Within GGA-PBEsol, Ti₄Ru₅Ni (#123) (-1.5% isotropic strain within the (110) plane) is found to have a net magnetic moment μ of 0.12 μB per atom.

Within GGA-PBE, ordered PbSnSe₀.₅S₀.₅Te (#6) (+1% isotropic strain within the (001) plane) is found to have a cell volume per atom of 31.3 Å3/atom.

Within GGA-PBE, TaNbC (#6) is found to have an electronic density of states near the Fermi level (within about 0.4 eV) of 0.381 states/eV per atom.

KGaSSe (#156) was studied in PBE+D3(BJ), where its cell volume per atom equals 28.7 Å3/atom.

Within PET-OMAD-S+D3(BJ) (machine-learned potential), BaPbSn₂O₆ (#38) (-0.5% isotropic strain within the (001) plane) is found to have a minimum optical phonon frequency ω_min at the Γ point (imaginary modes negative) of -29.50 1/cm.

Within r2SCAN+D3(BJ), WSeTe (P63mc) is found to have a ρ of 9.467 g/cm³, a nearest-neighbor distance averaged over all atoms of 2.601 Å, a unit-cell parameter a of 3.414 Å, a c-axis length of 13.57 Å and a mean W-site bond distance (CN = 6) of 2.628 Å.

Within GGA-PBE, ordered Mg₀.₅Zn₀.₅S₀.₅Se₀.₂₅Te₀.₂₅ (#1) is found to have a computed Eg (direct) of 1.437 eV.

Within HSE06@PBE, GaB₂N₂P (#8) (pressure: 15 GPa) is found to have a computed Eg (direct) of 1.851 eV.

Within r²SCAN, LuNbO₄ (lutetium niobate) (#115) (pressure: 12 GPa) (remark: doubtful) is found to have a harmonic mean of the directional hole effective masses of 1.432 m0.

Within PBE0@PBE, CaPbTe₂ (#123) (+0.8% isotropic strain within the (001) plane) is found to have a computed band-gap energy of 2.06 eV.

Within r²SCAN, CaSO₄ (calcium sulphate) (#216) (ε = +2% along [111], all other strain components zero) is found to have a minimum optical phonon frequency ω_min at the Γ point (imaginary modes negative) of 47.14 1/cm, an average ε∞ of 1.768, a polarization-averaged long-wavelength refractive index of 1.329 and a birefringence (ne − no) of 0.002. As measured, unstrained CaSO4 (anhydrite, Cmcm) has an electronic permittivity of 2.5 (polycrystal, optical frequencies) and a size of the birefringence of 0.044 (at 589 nm). As measured, unstrained CaSO4 (anhydrite, orthorhombic) has a refractive index of 1.576 (at 589 nm).

Within r2SCAN+rVV10, TaReSe₃Te (#156) is found to have an electronic density of states near the Fermi level (within about 0.2 eV) of 0.621 states/eV per atom, a spin polarization near the Fermi level of 25.64 % and a largest local spin magnetic moment μ_spin of 0.609 Bohr magnetons.